First-principles data

Task: estimate the r2SCAN result for Bi3W2AsO12 (P1).
Answer: volume per atom 14 Å^3/atom

Q: What does HSE06, with r²SCAN's spin-orbit correction give for alpha-yttrium disilicate?
A: The calculated energy gap of the photodiode's absorbing layer is 6.54 eV.

Q: What does r2SCAN give for rhombohedral AgAsO3 (R-3)?
A: The a-axis lattice thermal conductivity at 300 K (r2SCAN, phonon BTE) is 4.59 W/(m K), the phonon thermal conductivity along b at 300 K from r²SCAN Boltzmann transport calculations is 4.59 W/(m K), the lattice thermal conductivity along the c axis at 300 K (BTE, r2SCAN) is 1.13 W/(m K), the cutoff MFP giving half of the total lattice thermal conductivity at 300 K by the BTE with the r2SCAN meta-GGA is 4.7 nm, the directionally averaged lattice thermal conductivity κ_l at 300 K for a monoisotopic composition (Peierls–Boltzmann equation, r2SCAN) is 3.45 W/(m K) and the four-phonon scattering rate of heat-carrying phonons normalized to their total rate at 300 K (Boltzmann equation, r2SCAN functional) is 10.4 %.

Task: estimate the PBEsol result for tetragonal LiY3Te4 (I4/mmm).
Answer: B_0 58 GPa

Task: estimate the r2SCAN result for orthorhombic Y2Ni2Hg (Cmmm).
Answer: shear modulus 33 GPa and Young's modulus 89 GPa

Q: What does r2SCAN give for hexagonal TmMn6Si6 (P6/mmm)?
A: The B_0 is 160 GPa.

Task: estimate the G0W0 with spin-orbit coupling result for InGeTe3 (P-31m).
Answer: calculated VBM–CBM gap 0.9 eV

Task: estimate the r²SCAN+U+rVV10 result for orthorhombic Ti3GeO8 (C222).
Answer: B_0 202 GPa

Q: What does HSE06 give for monoclinic Bi2CuSe3Cl (P2_1/m)?
A: The calculated direct gap E_g^dir is 0.80 eV.

Q: What does the Boltzmann equation for a metal (on r²SCAN's electron-phonon coupling, with PBEsol's spin-orbit correction) give for orthorhombic NaSn4Te5 (Immm)?
A: The conduction-electron mean free path at 300 K calculated with r2SCAN plus any correction for spin-orbit interaction is 3.3 nm, the phonon-limited electrical resistivity at 300 K (r2SCAN, including any spin-orbit correction) is 116.99 uOhm cm, the r2SCAN resistivity of a square wire of width 8 nm at 300 K, including any spin-orbit correction is 87.2 uOhm cm, the Drude relaxation time at 300 K is 5.57 fs, the resistivity anisotropy ρ_max/ρ_min (r2SCAN, with any spin-orbit correction) is 3.56 and the ρ_ph(300 K) along the best-conducting direction (r2SCAN, SOC-corrected where applicable) is 67.47 uOhm cm.

Q: What does strained cells' stresses (r²SCAN) give for tetragonal BeCdSn2P4 (I-4)?
A: The longitudinal modulus used as AMSET input is 127 GPa.

Q: What does r2SCAN give for a (301) slab of tetragonal Ta2NbB2 (P4/mbm)?
A: The work function φ is 4.1 eV.

Task: estimate the r2SCAN result for the (110) surface of KAlTe2 (I4/mcm).
Answer: surface energy σ 0.2 J/m²

Q: What does MPB, on r²SCAN with the gap of HSE06 give for tetragonal Rb2CdSnTe4 (I-42m)?
A: The minimum wavelength for anomalous GVD in a waveguide is 942 nm.

Task: estimate the Boltzmann equation in r²SCAN result for triclinic Sc3MoN4 (P-1) (temperature: 300) (remark: without scattering by electrons).
Answer: r2SCAN direction-averaged lattice thermal conductivity κ_L at 300 K 17.3 W/(m K), lattice thermal conductivity along the least conductive direction at 300 K (BTE, r2SCAN) 13.40 W/(m K) and highest-to-lowest directional ratio of lattice thermal conductivity κ_l at 300 K obtained by solving the BTE with r2SCAN force constants 1.55

Task: estimate the r2SCAN result for tetragonal Ba3SnO5 (I4/mcm).
Answer: magnetization M 0.0 Bohr magnetons per atom

Task: estimate the r2SCAN result for monoclinic AgZnInSe3 (Cm).
Answer: volume per atom 26 Å^3/atom

Task: estimate the HSE06 result for Mg2CdO3 (Cmc21).
Answer: E_f -2.1 eV atom⁻¹

Q: What does r2SCAN give for TlPd2S3 (P-3m1)?
A: The lattice contribution to the thermal conductivity at 300 K, maximized over direction (Boltzmann equation, r2SCAN functional) is 2.40 W/(m K).

Task: estimate the r²SCAN+rVV10 result for triclinic Sr4SnN4 (P-1).
Answer: shear modulus 34 GPa and Young's modulus 88 GPa

Q: What does r2SCAN give for the (100) surface of CaSc2O4 (Cmce)?
A: The surface energy σ is 0.8 J/m².

Task: estimate the r2SCAN result for tetragonal Zn2GeSe4 (I-4).
Answer: maximum electromechanical coupling coefficient k_t² 0.112 %, highest longitudinal piezoelectric charge constant 1.4 pC/N, highest longitudinal piezoelectric stress constant 0.10 C/m2, maximum effective transverse piezoelectric coefficient e31,f 0.09 C/m2, maximum longitudinal piezoelectric voltage coefficient 15.5 mV m/N and maximum piezoelectric energy-harvesting FOM (e31,f)²/(ε_0ε_r) 0.1 GPa

Q: What does r²SCAN0, of the electrons alone, at long wavelengths give for Sr3Sc4O9 (R3)?
A: The Δn is 0.036 and the index of refraction is 1.894.

Q: What does HSE06 give for rhombohedral CaZnTeS (R3m)?
A: The calculated VBM–CBM gap is 2.6 eV.